Calculated properties

Crystal & Symmetry & Functional & Result \\
\hline
monoclinic Cs3Y2NpS6 & #12 & r2SCAN+rVV10 & b-axis electron effective mass 0.45 m0; conduction-band effective mass along a 0.45 m0; m_e* (⊥ ab) 0.60 m0 \\
MnIn2TeO8 & Cmmm & r2SCAN+U & c-axis electron effective mass 2.3 m0; conduction-band effective mass along a 9.3 m0; b-axis electron effective mass 13 m0 \\